formula & symmetry & case & measured & method & remark & result \\
\hline
monoclinic intermetallic Mg2RhAlIn2 & C2/m & - & - & PET-MAD-S 1.6 (machine-learned potential) & - & formation energy from the elements -0.27 eV per atom \\
ScAsSe3 & P21/m & - & - & PET-OMAD-S (machine-learned potential) & - & bulk modulus B0 37 GPa \\
tetragonal intermetallic MoRh6Al & P4/mmm & - & - & DFT-r2SCAN & - & mass density 11.11 g/cm^3; mean NN distance 2.682 Å; cell length a 5.389 Å; lattice parameter c 3.810 Å; average distance from the Al site to its 12 nearest neighbors 2.702 Å \\
La3BiO3 & C2/m & - & - & DFT-HSE06 & - & computed energy band gap 1.07 eV \\
Y2PdAl6 & P-3m1 & - & - & DFT-PBEsol & - & V/N 18.7 Å3/atom \\
Ca3CdO4 & Pmmm & - & - & DFT-r2SCAN & - & V/N 13.5 Å3/atom \\
monoclinic tungsten niobium carbide WNb2C3 & Cm & - & - & PET-MAD-S 1.6 (machine-learned potential) & - & bulk modulus B0 257 GPa \\
trigonal aluminum boride Al2B & P-3m1 & - & - & DFT-HSE06 & - & wavenumber of the lowest-lying optical phonon at the Brillouin zone centre (negative if imaginary) 98.75 cm⁻¹ \\
MgCdSn2Sb4 & I-4 & - & - & SevenNet-l3i5 (machine-learned potential) & - & bulk modulus B0 38 GPa \\
TiGeAs & I4mm & - & - & TM & - & average DOS within approximately ±0.2 eV of the Fermi level 0.339 states/eV per atom; average Fermi velocity 6.226 10⁵ m/s \\
orthorhombic WNbCSi & Pmm2 & on the lattice of WMoCSi & - & DFT-r2SCAN & - & mean NN distance 2.280 Å; average distance from the Nb site to its 2 nearest neighbors 2.228 Å \\
tetragonal Cs2PbClI4Br & I4mm & - & - & DFT-r2SCAN & - & mass density 4.665 g/cm^3; mean NN distance 3.117 Å; cell length a 8.197 Å; lattice parameter c 11.61 Å; average distance between each Br atom and its closest neighbour 2.789 Å; average distance between each I atom and its closest neighbour 2.959 Å \\
tetragonal intermetallic TiRh2Cu & P4/mmm & - & - & PET-OMat-S (machine-learned potential) & - & V/N 13.8 Å3/atom \\
rhombohedral Ga2Al3P2N3 & R3m & - & - & DFT-PBEsol & - & formation energy from the elements -0.54 eV per atom \\
trigonal Hf3C2N & P-3m1 & - & - & DFT-PBEsol & without LO-TO splitting & maximum zone-center phonon frequency (no LO-TO splitting) 658 cm⁻¹ \\
tetragonal tantalum telluride TaTe4 & P4/mcc & +1.6% uniaxial strain along [001], other dimensions held & - & DFT-r2SCAN & - & strain energy 2.414 meV atom⁻¹; uniaxial normal stress (compression negative) 1.558 GPa \\
ZnCdSn3O8 & Cm & +0.5% uniaxial strain along [010] & - & DFT-r2SCAN & - & low-frequency dielectric constant 10.9 \\
rhombohedral PbB2HfSe6 & R-3 & - & - & DFT (LDA) & - & computed energy band gap 0.85 eV \\
Hg3Zn2Te5 & Imm2 & - & - & DFT-r2SCAN & doubtful: the gap is so narrow that the bands may be inverted & harmonic average of the effective mass of holes over crystal directions 0.064 mₑ \\
tetragonal strontium copper oxide SrCu2O2 & I41/amd & - & band gap 3.3 eV (tetragonal, direct) & B3PW91 & - & computed direct band gap 3.539 eV \\
monoclinic yttrium lutetium oxide Y3Lu5O4 & C2 & - & - & DFT-PBEsol & - & V/N 18.4 Å3/atom \\
monoclinic indium gallium aluminum selenide In2GaAlSe4 & C2 & - & - & GW (G0W0 from HSE06) & - & computed direct band gap 2.630 eV \\
orthorhombic Y4Se3O4 & Amm2 & - & - & DFT (LDA) & - & V/N 17.1 Å3/atom \\
cubic intermetallic Ti6IrBi & Pm-3 & - & - & r²SCAN-L & - & average DOS within approximately ±0.2 eV of the Fermi level 1.063 states/eV per atom \\